With revTPSS, we obtain for CrMoRu (space group Imma) (remark: doubtful: it includes the strain energy of another functional's geometry) an E_mix (ref. Cr2Ru and Mo2Ru, both Fd-3m) of 34.31 meV/atom.